{"formula": "RbLiCl2", "sg": "P4/nmm", "case": "neutral lithium self-interstitial (Li_i), 32-atom host supercell", "xc": "r²SCAN+rVV10", "computed widest gap near the Fermi level [eV]": 5.377, "computed gap between filled and empty levels [eV]": 0.000}
{"formula": "Sc3InO2", "sg": "Pmmn", "case": "neutral indium antisite on the scandium site (InSc) (12-fold site), 24-atom supercell, elemental reference states", "xc": "r²SCAN+rVV10", "formation energy [eV]": 2.7}